DFT results

According to LDA, Mn2Al [Fmmm] has an electronic DOS in a window of about ±0.4 eV centered on the Fermi energy of 0.834 states/eV per atom. According to LDA, Mg-site Cd in MgLa2InN [P4/mmm] (on 1 of 6 sublattice sites) has an electronic DOS in a window of about ±0.4 eV centered on the Fermi energy of 0.490 states/eV per atom. At the r2SCAN+D3(BJ) level, Sb-site Mg in BiSbAs2 [R3m] (on 1 of 7 sublattice sites) shows an electronic DOS in a window of about ±0.4 eV centered on the Fermi energy of 0.147 states/eV per atom. According to GGA-PBEsol, Ga-site Cd in Ta5GaSi2 [Fmmm] (on 1 of 4 sublattice sites) has an electronic DOS in a window of about ±0.4 eV centered on the Fermi energy of 0.321 states/eV per atom.